{"formula": "Co9Ni2Ir", "sg": "No. 189", "xc": "SOGGA11", "calculated band gap [eV]": 0.00}
{"formula": "Al2Te5", "sg": "Cmc21", "xc": "DD-RSH-CAM", "calculated band gap [eV]": 1.49}
{"formula": "InGa2AlAsSb3", "sg": "Cm", "xc": "HSE06", "calculated band gap [eV]": 0.97}
{"formula": "ZnMoO4", "sg": "No. 88", "xc": "HSE06", "calculated band gap [eV]": 3.05, "measured": "ZnMoO4 (wolframite, P2/c): band gap = 3.22 eV"}
{"formula": "BeSnGe2P4", "sg": "No. 82", "xc": "r²SCAN+D3(BJ)", "calculated band gap [eV]": 0.00}
{"formula": "Cs2RbPF6", "sg": "No. 225", "xc": "HSE12s+SOC", "calculated band gap [eV]": 5.25}
{"formula": "CuHg2AlS4", "sg": "No. 121", "xc": "OFR2", "calculated band gap [eV]": 0.34}
{"formula": "TaMo2", "sg": "Cmmm", "xc": "r²SCAN", "calculated band gap [eV]": 0.00}
{"formula": "ZnO", "sg": "No. 156", "xc": "RS-DDH", "calculated band gap [eV]": 2.82, "measured": "ZnO (wurtzite, P63mc): band gap = 3.37 eV"}
{"formula": "Cs2Sn2Br4ClI", "sg": "Amm2", "xc": "HSE06", "calculated band gap [eV]": 1.46}
{"formula": "Pb3GeS3Se", "sg": "No. 160", "xc": "r²SCAN", "calculated band gap [eV]": 0.62}
{"formula": "TaN2F4", "sg": "P-1", "case": "+3% uniaxial strain along [001], other dimensions held", "xc": "HSE12s", "calculated band gap [eV]": 0.00}
{"formula": "TiWS2Te2", "sg": "No. 156", "xc": "PBEsol+DMFT", "calculated band gap [eV]": 0.00}
{"formula": "TiAu4", "sg": "No. 87", "xc": "BEEF-vdW", "calculated band gap [eV]": 0.00}
{"formula": "ordered PbS0.4Se0.6", "sg": "No. 139", "xc": "r²SCAN", "calculated band gap [eV]": 0.64}
{"formula": "BaAs3", "sg": "No. 12", "case": "+1.6% biaxial strain in the (001) plane", "xc": "HSE06", "remark": "doubtful", "calculated band gap [eV]": 0.29}
{"formula": "Ca2PbCl6", "sg": "C2/m", "xc": "revTPSS", "calculated band gap [eV]": 3.87}
{"formula": "ordered SrZn0.5Cd1.5AlSi", "sg": "No. 5", "xc": "r²SCAN", "calculated band gap [eV]": 0.00}
{"formula": "CaAs2S3O", "sg": "No. 8", "xc": "DD-RSH-CAM", "calculated band gap [eV]": 2.22}
{"formula": "TiGeSi", "sg": "No. 65", "case": "on the lattice of WGeSi", "xc": "HSE06", "calculated band gap [eV]": 0.00}
{"formula": "In6NP2As3", "sg": "No. 156", "case": "+2% biaxial strain in the (0001) plane, other dimensions held", "xc": "N12", "calculated band gap [eV]": 0.00}
{"formula": "RbKCa2Sb2", "sg": "P4mm", "xc": "TPSSh", "calculated band gap [eV]": 2.16}
{"formula": "ZrHfSn", "sg": "No. 129", "xc": "HISS", "calculated band gap [eV]": 0.00}
{"formula": "scheelite-type BaMoO4", "sg": "I41/a", "case": "-1.5% biaxial strain in the (001) plane", "xc": "r²SCAN", "calculated band gap [eV]": 4.55, "measured": "unstrained BaMoO4 (scheelite, I41/a): optical gap = 4.5 eV (powder, ball-milled 5 h at 500 rpm, crystallite size 24 nm, UV-Vis absorption)"}
{"formula": "monoclinic AlNbO4", "xc": "B3PW91", "calculated band gap [eV]": 5.41}
{"formula": "corundum V2O3", "case": "+2% biaxial strain in the (11-20) plane", "xc": "mBEEF", "calculated band gap [eV]": 0.00, "measured": "unstrained V2O3 (phase not stated): band gap = 0.6 eV (approximate, insulating phase below about 150 K)"}
{"formula": "SrK2SiS3Se", "sg": "No. 1", "xc": "r²SCAN", "calculated band gap [eV]": 3.35}
{"formula": "Sr2AuSb", "sg": "Fm-3m", "xc": "AM05", "calculated band gap [eV]": 0.51}
{"formula": "GaAl4N5", "sg": "Imm2", "case": "-0.5% uniaxial strain along [100]", "xc": "r²SCANh", "calculated band gap [eV]": 4.39}
{"formula": "Rb2LiBi", "sg": "No. 63", "xc": "DSH", "calculated band gap [eV]": 1.20}
{"formula": "Mg3Zn2Se2Te3", "sg": "R3m", "xc": "HSE06", "calculated band gap [eV]": 1.88}
{"formula": "CuPt-ordered InAlP2", "sg": "R3m", "case": "at 2 GPa", "xc": "HSE06", "calculated band gap [eV]": 2.01, "measured": "Al0.5In0.5P (alloy, F-43m): smallest direct gap = 2.61 eV (film, 6e+17 carriers per cm³, p-type cladding layer in laser structure, photoreflectance)"}